First-principles data

[rigid-ion Morse (force field)] SrGeO3 (space group R32), at 20 GPa: minimum optical phonon frequency ω_min at the Γ point (imaginary modes negative) = 63.97 cm⁻¹
[DFT (PBE)] ordered Sn0.5Ge0.5O2 (space group Cmmm), -1.5% uniaxial deformation along [010]: minimum optical phonon frequency ω_min at the Γ point (imaginary modes negative) = 118.0 cm⁻¹
[SevenNet-0 (machine-learned potential)] NaAg4Bi2 (space group R-3m): minimum optical phonon frequency ω_min at the Γ point (imaginary modes negative) = 33.26 cm⁻¹
[DFT (r2SCAN)] SnZrO3 (space group R3m), +0.5% biaxial strain in the (0001) plane: minimum optical phonon frequency ω_min at the Γ point (imaginary modes negative) = 148.7 cm⁻¹, direction-averaged optical dielectric constant = 5.339, directionally averaged long-wavelength refractive index = 2.311, birefringence Δn (ne − no) = -0.111
[MACE-MPA-0 (machine-learned potential)] VMoCSi (space group P3m1): minimum optical phonon frequency ω_min at the Γ point (imaginary modes negative) = 150.5 cm⁻¹
[GFN1-xTB (tight binding)] Ga4PAs3 (space group Amm2), +1.5% biaxial strain in the (001) plane: minimum optical phonon frequency ω_min at the Γ point (imaginary modes negative) = 52.09 cm⁻¹
[DFT (PBEsol)] gamma-CuBr (space group F-43m), +3% biaxial strain in the (001) plane: minimum optical phonon frequency ω_min at the Γ point (imaginary modes negative) = 129.7 cm⁻¹
[PET-OMAD-S (machine-learned potential)] ordered Sn2.5Ge0.5C2 (space group R3m) (remark: doubtful: it relaxed to a cell whose proportions differ from the given one's by over 8%): minimum optical phonon frequency ω_min at the Γ point (imaginary modes negative) = 39.96 cm⁻¹
[PET-OMAD-S (machine-learned potential)] ordered Zr0.5Ti0.5C (space group P-6m2): minimum optical phonon frequency ω_min at the Γ point (imaginary modes negative) = 249.1 cm⁻¹
[PET-OMat-S (machine-learned potential)] TaW (space group Cmmm): minimum optical phonon frequency ω_min at the Γ point (imaginary modes negative) = 129.4 cm⁻¹
[vdW-DF-cx] InTe (space group P6_3/mmc), at the lattice parameters of InSe: minimum optical phonon frequency ω_min at the Γ point (imaginary modes negative) = 19.29 cm⁻¹
[CHGNet 0.3.0 (machine-learned potential)] B2 RuAl (space group Pm-3m), +2% (111) biaxial strain: minimum optical phonon frequency ω_min at the Γ point (imaginary modes negative) = 118.5 cm⁻¹
[MACE-MPA-0 (machine-learned potential)] PbSi2CGe2 (space group Imm2): minimum optical phonon frequency ω_min at the Γ point (imaginary modes negative) = 49.63 cm⁻¹
[DFT (PBEsol)] GaTe, 2D slab, biaxially strained in plane by +3%: minimum optical phonon frequency ω_min at the Γ point (imaginary modes negative) = 43.12 cm⁻¹
[PET-MAD-S 1.6 (machine-learned potential)] SnSi5 (space group Amm2): minimum optical phonon frequency ω_min at the Γ point (imaginary modes negative) = 61.93 cm⁻¹
[DFT (PBEsol)] HfVNi2 (space group P4/mmm): minimum optical phonon frequency ω_min at the Γ point (imaginary modes negative) = 97.08 cm⁻¹
[DFT (PBE)] LiBGeO4 (space group I-4), +4.5% [110]/[001] shear strain: minimum optical phonon frequency ω_min at the Γ point (imaginary modes negative) = 230.1 cm⁻¹, direction-averaged optical dielectric constant = 3.035, directionally averaged long-wavelength refractive index = 1.742 [measured: unstrained LiBGeO4 (I-4): refractive index 1.6857 (at 589 nm, middle principal value)]
[PET-OMat-S (machine-learned potential)] ordered Sn1.5Ge0.5C (space group P3m1): minimum optical phonon frequency ω_min at the Γ point (imaginary modes negative) = 50.72 cm⁻¹
[DFT (r2SCAN)] TlSbS2 (space group R-3m): minimum optical phonon frequency ω_min at the Γ point (imaginary modes negative) = -29.18 cm⁻¹
[DFT (PBE)] ScBiO3 (space group R32): minimum optical phonon frequency ω_min at the Γ point (imaginary modes negative) = 94.36 cm⁻¹
[PET-OMat-S (machine-learned potential)] InCuSn2 (space group P-6m2): minimum optical phonon frequency ω_min at the Γ point (imaginary modes negative) = 43.70 cm⁻¹
[PBE+D4] KBiS2 (space group R-3m): minimum optical phonon frequency ω_min at the Γ point (imaginary modes negative) = 77.76 cm⁻¹
[DFT (r2SCAN)] B2NP (space group R3m), +2% biaxial strain in the (0001) plane: minimum optical phonon frequency ω_min at the Γ point (imaginary modes negative) = 304.7 cm⁻¹
[DFT (PBEsol)] Sr3ZrTi2O9 (space group P4/mmm): minimum optical phonon frequency ω_min at the Γ point (imaginary modes negative) = -187.3 cm⁻¹
[GFN1-xTB (tight binding)] SnSi2Ge3 (space group Imm2), +0.5% uniaxial deformation along [001]: minimum optical phonon frequency ω_min at the Γ point (imaginary modes negative) = 51.88 cm⁻¹
[DFT (r2SCAN)] Hf2PtNiGe2 (space group P-4m2): minimum optical phonon frequency ω_min at the Γ point (imaginary modes negative) = 108.8 cm⁻¹
[MACE-MPA-0+D3(BJ) (machine-learned potential)] Zr3S2Se4 (space group C2/m): minimum optical phonon frequency ω_min at the Γ point (imaginary modes negative) = 58.55 cm⁻¹
[DFT (PBEsol)] GaSe, sheet, -1.2% biaxial strain in its plane: minimum optical phonon frequency ω_min at the Γ point (imaginary modes negative) = 53.95 cm⁻¹
[DFT (PBEsol)] Ga2S2Te (space group I4_1md), +3.6% biaxial strain in (001), no Poisson relaxation: minimum optical phonon frequency ω_min at the Γ point (imaginary modes negative) = 40.38 cm⁻¹, direction-averaged optical dielectric constant = 6.413, directionally averaged long-wavelength refractive index = 2.533, birefringence Δn (ne − no) = -0.135
[SevenNet-l3i5 (machine-learned potential)] Ba2RuTaO6 (space group Fm-3m): minimum optical phonon frequency ω_min at the Γ point (imaginary modes negative) = 109.5 cm⁻¹
[r2SCAN+D3(BJ)-ATM] TiSiC2 (space group R3m), +1.6% uniaxial strain along [0001], other dimensions held: minimum optical phonon frequency ω_min at the Γ point (imaginary modes negative) = 178.5 cm⁻¹
[DFT (r2SCAN)] GeSiN2O (space group Cm), -1.5% (001) biaxial strain: minimum optical phonon frequency ω_min at the Γ point (imaginary modes negative) = 218.8 cm⁻¹